Computed values

1. Ag2InSbSe4 [C2]: DFT-HSE06 calculated band gap 1.33 eV